Calculated properties

* reaction Ru(C2H5)Cp(CO)2* + H* → RuCp(CO)2* + C2H6* on Ru(10-15) precovered with 11.8 H per nm², 1.69 nm² cell: RPBE//rev-vdW-DF2 (remark: it binds differently on the clean surface; the clean surface's cell may differ in width) change in transition-state energy from the clean surface, with both energies relative to the gas 0.92 eV